Calculated properties

At the DFT-PBEsol level, BaB2O4 (space group R3c) (+1% uniaxial strain along [0001]) shows a total energy per atom referenced to zero strain of 0.185 meV/atom and a uniaxial tensile stress (negative in compression) of 0.429 GPa.

At the rigid-ion Morse (force field) level, MgZn2O3 (space group I-4m2) (-1% biaxial strain in the (110) plane) shows a total energy per atom referenced to zero strain of 0.573 meV/atom and an average in-plane normal stress (+ tensile, − compressive) of -0.793 GPa.

According to LAK, Ba2BiKO5 (space group Immm, #71) ((010) in-plane biaxial strain of -1.5%, no out-of-plane cell relaxation) has a total energy per atom referenced to zero strain of 6.306 meV/atom and an average in-plane normal stress (+ tensile, − compressive) of -3.223 GPa.

At the MACE-MPA-0 (machine-learned potential) level, Ir3B2 (space group Imma) (-0.5% uniaxial strain along [001]) shows a total energy per atom referenced to zero strain of 0.324 meV/atom and a uniaxial tensile stress (negative in compression) of -1.684 GPa.

According to PET-MAD-S 1.6 (machine-learned potential), In3GaAs4 (space group Amm2) (+3% biaxial strain in the (001) plane) has a total energy per atom referenced to zero strain of 13.89 meV/atom and an average in-plane normal stress (+ tensile, − compressive) of 2.561 GPa.

According to DFT-r2SCAN, Cr2Ir (space group Cmcm) (-1.5% biaxial strain in the (001) plane) has a total energy per atom referenced to zero strain of 6.323 meV/atom and an average in-plane normal stress (+ tensile, − compressive) of -5.236 GPa.

According to SevenNet-l3i5 (machine-learned potential), GeIrMnMo (space group F-43m, #216) (ε_[001] = -1%, uniaxial) has a total energy per atom referenced to zero strain of 0.120 meV/atom and a uniaxial tensile stress (negative in compression) of -0.292 GPa.

At the rVV10 level, C3H5N9 (space group P-1) (+3% biaxial strain in the (001) plane, other dimensions held) shows a total energy per atom referenced to zero strain of 3.078 meV/atom and an average in-plane normal stress (+ tensile, − compressive) of 1.497 GPa.

According to DFT-PBEsol, Hg3Se2Te (space group Cmc21, #36) (ε_[001] = -1%, uniaxial) has a total energy per atom referenced to zero strain of 0.570 meV/atom and a uniaxial tensile stress (negative in compression) of -0.582 GPa.

According to EAM (force field), AlCo3 (space group Pm-3m) (+3% biaxial strain in the (001) plane) has a total energy per atom referenced to zero strain of 12.63 meV/atom and an average in-plane normal stress (+ tensile, − compressive) of 5.539 GPa.

At the DFT-r2SCAN level, C2Pd2Pt (space group C2, #5) ((010) in-plane biaxial strain of -4.5%, no out-of-plane cell relaxation) (remark: doubtful) shows a total energy per atom referenced to zero strain of 78.30 meV/atom.

At the MEAM (force field) level, metallic rhodium (Rh) (space group Fm-3m, #225) (-1% isotropic strain within the (110) plane) shows a total energy per atom referenced to zero strain of 4.904 meV/atom and an average in-plane normal stress (+ tensile, − compressive) of -5.804 GPa.

At the PET-OMAD-S (machine-learned potential) level, AgCa4N2Sn (space group Amm2, #38) (ε_[001] = +2.4%, uniaxial) shows a total energy per atom referenced to zero strain of 2.269 meV/atom and a uniaxial tensile stress (negative in compression) of 1.402 GPa.

At the MEAM (force field) level, Al5Ni4Ti (space group P4/mmm, #123) (-2% isotropic strain within the (001) plane) (remark: doubtful: it relaxed to a cell whose proportions differ from the given one's by over 8%) shows a total energy per atom referenced to zero strain of 3.295 meV/atom and an average in-plane normal stress (+ tensile, − compressive) of -1.698 GPa.

At the DFT-r2SCAN level, MoPt2-type Ni2V ((001) in-plane biaxial strain of +3.6%, no out-of-plane cell relaxation) (remark: doubtful) shows a total energy per atom referenced to zero strain of 45.01 meV/atom.

At the DFT-r2SCAN level, In5GaP3Sb3 (space group P3m1) (-1.2% uniaxial strain along [0001]) shows a total energy per atom referenced to zero strain of 1.288 meV/atom and a uniaxial tensile stress (negative in compression) of -1.152 GPa.

According to SevenNet-0 (machine-learned potential), Mo2NbW4 (space group Cm, #8) ((001) in-plane biaxial strain of +3%, no out-of-plane cell relaxation) has a total energy per atom referenced to zero strain of 48.27 meV/atom and an average in-plane normal stress (+ tensile, − compressive) of 14.51 GPa.

According to SevenNet-l3i5 (machine-learned potential), Ag3Au2Y3 (space group P-62m, #189) (ε_[11-20] = +1%, uniaxial) has a total energy per atom referenced to zero strain of 0.435 meV/atom and a uniaxial tensile stress (negative in compression) of 0.594 GPa.

At the PET-MAD-S 1.6+D3(BJ) (machine-learned potential) level, In3Ru (space group P42/mnm, #136) ((110) in-plane biaxial strain of +1.5%, no out-of-plane cell relaxation) shows a total energy per atom referenced to zero strain of 6.963 meV/atom and an average in-plane normal stress (+ tensile, − compressive) of 3.269 GPa.

At the MACE-MPA-0 (machine-learned potential) level, O8Ti3W (space group Immm, #71) (-1.2% isotropic strain within the (001) plane) shows a total energy per atom referenced to zero strain of 4.579 meV/atom and an average in-plane normal stress (+ tensile, − compressive) of -5.648 GPa.

According to DFT-PBEsol, Pb7SSe5Te (space group R3m) (+3% uniaxial strain along [0001], other dimensions held) has a total energy per atom referenced to zero strain of 5.835 meV/atom and a uniaxial tensile stress (negative in compression) of 2.191 GPa.

At the MACE-MPA-0+D3(BJ) (machine-learned potential) level, Al4GaN8Sc3 (space group Cm, #8) (+1% isotropic strain within the (010) plane) shows a total energy per atom referenced to zero strain of 1.978 meV/atom and an average in-plane normal stress (+ tensile, − compressive) of 2.667 GPa.

According to MACE-MPA-0 (machine-learned potential), Cr4Ru (space group I4/m, #87) (-3% isotropic strain within the (100) plane) has a total energy per atom referenced to zero strain of 26.01 meV/atom and an average in-plane normal stress (+ tensile, − compressive) of -11.38 GPa.

According to DFT-PBEsol, Mg5Pd4Pt (space group P4/mmm, #123) (shear strain of +1.12% between the [100] and [001] directions) has a total energy per atom referenced to zero strain of 0.464 meV/atom and a σ_shear of 0.863 GPa.